First-principles data

When zinc diffusion by exchange with a vacancy in nickel monosilicide (NiSi) (Pnma) (substitutional on the Si site, paired with a Si vacancy, b < a < c setting, chemical potentials limited by the elemental phases or spontaneous vacancy formation, competing compounds neglected) is calculated with DFT-r2SCAN (remark: this method missed its lab check; diffusion in real samples may be far faster), the diffusion activation energy at the equilibrium vacancy concentration under Ni-rich conditions is 2.17 eV and the diffusion activation energy at the equilibrium vacancy concentration under Si-rich conditions is 3.12 eV.
We ran DFT (LDA) on Zn-doped tetragonal (P42/nmc) Hf₀.₅Zr₀.₅O₂ with Zn on 3.12% of cation sites and compensating vacancies on 1.56% of O sites (Zr₁₆Hf₁₅ZnO₆₃ SQS supercell, one configuration, matched to the polar phase's (111) plane at 0% biaxial strain, own lowest-energy orientation) (remark: not checked against measurements) and found that its mean high-frequency relative permittivity is 5.36.
When CH₃NCH₂ adsorbate on Al₃Ti(110), Al-terminated is calculated with optB88-vdW//rev-vdW-DF2 (remark: the same calculation in rev-vdW-DF2 missed its lab check on binding energies), the adsorption Gibbs free energy ΔG_ads(T, p) at T = 200 °C and p = 10 Pa, harmonic approximation is -0.06 eV, the adsorption Gibbs free energy ΔG_ads(T, p) at T = 300 °C and p = 10 Pa, harmonic approximation is 0.22 eV and the adsorption Gibbs free energy ΔG_ads(T, p) at T = 400 °C and p = 10 Pa, harmonic approximation is 0.50 eV.
When the reaction Zn(N(CH3)2)(C2H5)* → Zn(C2H5)* + N(CH3)2* on W(110) is calculated with r2SCAN+rVV10//rev-vdW-DF2 (remark: this method puts whole depositions too far uphill), the surface reaction energy ΔE, each adsorbate in its own cell is -0.48 eV.
When the reaction O-Ga(NMe2)2* + H2O → O-Ga(NMe2)(OH)* + HNMe2 (co-reactant's ligand exchange; following O-H* + Ga(NMe2)3 → O-Ga(NMe2)2* + HNMe2; the grafted Ga is bonded to one O and one OH of the surface) on amorphous InGaZnO₄ with a surface OH concentration of 6.9 per nm² (A = 1.16 nm² per surface cell) is calculated with transition-state theory on rev-vdW-DF2//r2SCAN+rVV10 (remark: r2SCAN+rVV10 missed its lab check on barriers; a higher saddle may lie on the way; a lower path may exist; one patch of a glass that a learned potential made), the base-10 logarithm of the rate constant (s⁻¹) at 300 °C, with the adsorbed state as the initial state is 7.7 and the base-10 logarithm of the rate constant (s⁻¹) at 400 °C, with the adsorbed state as the initial state is 8.4.
When the (7 1̄ 1) free surface of titanium mononitride (TiN) (Fm3̄m) (unreconstructed, vicinal to (100), most stable step-edge termination (PBEsol, mid-range chemical potentials), lowest-coordinated atom 3-fold N, excess of 0.5 N atoms per period relative to bulk plus terraces) is calculated with LDA on rescaled PBEsol geometries (remark: not checked against measurements), the work function is 3.99 eV.
We ran RPBE//rev-vdW-DF2 on the deposition of MoSi₂(s) from MoCl₅(g) and 13/4 SiH₄(g), releasing 5/4 SiCl₄(g) and 13/2 H₂(g) (remark: this method missed its lab check, putting depositions too far uphill) and found that its reaction energy (electronic) is -4.35 eV, its thermodynamic driving force as ΔG of reaction at 200 °C, each gas at 1 bar is -6.00 eV, its thermodynamic driving force as ΔG of reaction at 300 °C, each gas at 1 bar is -6.30 eV and its thermodynamic driving force as ΔG of reaction at 400 °C, each gas at 1 bar is -6.62 eV.
We ran transition-state theory on r2SCAN+rVV10 on a Rh adatom on Ir(111) (remark: this method missed its lab check on barriers) and found that its site-to-site jump frequency per path along the easiest direction at 25 °C is 4.5e+08 s⁻¹, its site-to-site jump frequency per path along the easiest direction at 100 °C is 2.6e+09 s⁻¹, its site-to-site jump frequency per path along the easiest direction at 250 °C is 1.8e+10 s⁻¹ and its site-to-site jump frequency per path along the easiest direction at 400 °C is 5.5e+10 s⁻¹.
We ran PBE0-D3(BJ)//ωB97X-D3(BJ) on the gas-phase dissociative electron attachment e⁻ + InF(OH) → InF⁻ + OH (remark: not checked against measurements) and found that its thermochemical threshold at 0 K is 1.20 eV.
We ran HSE06 on r2SCAN geometries on an O atom (bonded to 2 In and 2 Zn; 2.74 Å from the defect) at an O vacancy holding one H (charge -1; as H on metal; the missing O was bonded to 1 In and 3 Zn; nearest metals In at 1.4 Å, Zn at 1.8 Å, Zn at 2.1 Å, Zn at 2.7 Å and Zn at 3.3 Å) in amorphous InZnO_x (In/Zn = 1/3) (remark: such values missed their lab check; a learned potential made the glass; it may ionize in a larger cell; metals trap two of the electrons, and in HSE06 such forms are almost never as stable as charge +1; the sign means little, as η is near 1) and found that its nuclear quadrupole coupling constant C_Q of ¹⁷O is 2.07 MHz.
We ran r2SCAN+rVV10//rev-vdW-DF2 on the decomposition of surface-bound OSiO to surface-bound SiO and oxygen adatom on Rh(111) (remark: the same calculation in rev-vdW-DF2 missed its lab check; the slab's lower magnetic state isn't used) and found that its activation energy (E_a) relative to the adsorbed reactant state is 0.76 eV.
We ran ωB97M-V/SMD//B3LYP-D4 on the intermediate in the aqueous cleavage of the Si-Si bond of Si(SiH3)2(OH)-SiH3 (a cluster model of silicon) by water (helped by HF) (3 further explicit waters, etchant at 1 mol/L, associative path; at this point: adduct) and found that its Si-Si WBO (bond to leaving group) is 0.77, its IAO-derived charge of the silicon center is 0.72 e and its net atomic charge of the leaving Si from IAO population analysis is 0.15 e.
When a shorted MFM stack of RuAl(110)/o-Hf₀.₅Zr₀.₅O₂(001) (Pca21)/RuAl(110) (thickness = 4 cation planes, ordered alloy configuration, misfit strain applied to the CsCl-type RuAl electrodes, abrupt interfaces and a single domain assumed, polarization w.r.t. nonpolar cubic fluorite) is calculated with r2SCAN+rVV10 (remark: not checked against measurements), the average out-of-plane polar cation–anion displacement in the bulk is 0.29 Å.
We ran r2SCAN ΔSCF on r2SCAN+rVV10 geometries on a surface Ru atom (bonded to 6 Al and 4 Ru, and to O of the adsorbate; 0.1 Å above the adsorbate-free surface's top heavy atom) beside intact adsorbed SiMe3(OMe) on RuAl(110) (clean surface) (at a coverage of 1.00/nm²) (remark: its lab check passed, but had no case like this; at best metastable, as a reacted form is lower) and found that its XPS chemical shift of Ru 3d5/2 from the substrate component is 0.08 eV, its Ru 3d5/2 CLS in the initial-state approximation, relative to the substrate peak is 0.22 eV and its ΔBE_final(Ru 3d5/2) vs. substrate peak is -0.14 eV.
When the gas-phase reaction OCHCHCO → CHCHO + CO is calculated with a collision-limit estimate on PBE0-D3(BJ) with Lindemann falloff (remark: not checked against measurements; a species has a lower, rearranged form; the products need a change of spin), the log k upper limit (base 10, k in s⁻¹) at 300 °C and 100 Pa N₂ is -14.2.
We ran r2SCAN+rVV10 on tetragonal P42/nmc ZrO₂ with Gd and Nb substituting 6.25% and 6.25% of the cations, respectively (σ = 0, single SQS configuration, Zr₂₈Gd₂Nb₂O₆₄) and found that its mean Gd charge state from Bader partitioning, positive for electron loss is 2.22 e, its mean Zr charge state from Bader partitioning, positive for electron loss is 2.70 e, its mean Nb charge state from Bader partitioning, positive for electron loss is 2.84 e and its mean O charge state from Bader partitioning, positive for electron loss is -1.34 e.
We ran transition-state theory on r2SCAN+rVV10 on the reaction O-H* + MoO2Br2 → O-MoO2Br* + HBr on hydroxylated m-ZrO₂(1̄11) with 4.5 × 10¹⁴ bridging OH/cm² (cell footprint 1.33 nm², gas pressure set to 10 Pa) (remark: not checked against measurements; with estimated vibrations) and found that its Arrhenius desorption energy E_des of the gaseous product, T = 250 °C is 0.41 eV, its base-10 logarithm of the Arrhenius A factor for release of the gaseous product from the surface, in s⁻¹, at 250 °C is 16.6 and its base-10 logarithm of the product desorption rate constant in s⁻¹ at 250 °C is 12.6.
When the etch reaction NiCl2(s) + 2 CH4(g) → Ni(CH3)2(g) + 2 HCl(g) of NiCl₂ bulk (R-3m) is calculated with RPBE//r2SCAN+rVV10 (remark: only r2SCAN+rVV10 has a lab check's verdict; another spin state is close in energy), the ΔE_overall per atom removed is 3.99 eV.
When one N atom replacing one O atom in amorphous In-Ga-Zn oxide (In:Ga:Zn atomic ratio 3:2:1) (averaged over sites) is calculated with DFT-r2SCAN (remark: a learned potential made the glass; not checked against measurements, and a related check on crystals missed; a single hole may be bound too weakly), the correlation energy U is 0.30 eV.
We ran RPBE-D3//r2SCAN+rVV10 on acetylacetone (enol) adsorbed on bare wurtzite ZnO(10-10) (non-dissociative adsorption, θ = 0.75 nm⁻²) (remark: at best metastable, as a reacted form is lower in r2SCAN+rVV10) and found that its adsorption energy E_ads (negative = exothermic) is -1.30 eV.
We ran optB88-vdW//rev-vdW-DF2 on the surface reaction CH₃C(C)C(CH)O_ads → CH₃C(C)CO_ads + CH_ads over Ru(0001) (remark: not checked against measurements) and found that its surface reaction energy ΔE, each adsorbate in its own cell is -0.59 eV.
When the aqueous reaction HF + SiCl(OH)(OSiH3)2 → HCl + SiF(OH)(OSiH3)2 (undissociated molecules at 1 mol/L in pure water, no explicit solvent) is calculated with PBE0-D3(BJ)/SMD//B3LYP-D4 (remark: checked against only a few measurements; the continuum hydrates HF too weakly), the free energy of reaction ΔG_r (T = 25 °C) is -37.7 kJ/mol.
We ran transition-state theory on HSE06-D3(BJ)//r2SCAN+rVV10 on the reaction O-H* + HfCpCl3 → O-HfCl3* + CpH (HfCpCl3 = trichloro(cyclopentadienyl)hafnium) on amorphous WO3 with 4.1 OH per nm² (a model of tungsten's native oxide) (1.46 nm² cell, gas at 10 Pa) (remark: r2SCAN+rVV10 missed its lab check on sticking probabilities; one patch of a glass that a learned potential made; with estimated vibrations) and found that its common logarithm of the net per-site reaction rate in s⁻¹ at 150 °C, competition from other reactions ignored is 1.3, its common logarithm of the net per-site reaction rate in s⁻¹ at 250 °C, competition from other reactions ignored is 1.2, its common logarithm of the net per-site reaction rate in s⁻¹ at 350 °C, competition from other reactions ignored is 0.6 and its common logarithm of the net per-site reaction rate in s⁻¹ at 450 °C, competition from other reactions ignored is 0.2.
We ran DFT-HSE06 on interstitial Pt in diamond-cubic Ge (Fd-3m) (with the pure elements as reservoirs) (remark: an unsure finite-size correction; a lower state may be missing; a hybrid suits this metal reservoir poorly; not checked against measurements) and found that its midgap formation energy is 1.46 eV, its thermodynamically stable charge state at E_F = E_VBM + E_g/2 is 0.00 e and its formation energy E_f of the defect with charge 0 for a Fermi level at the top of the valence band is 1.46 eV.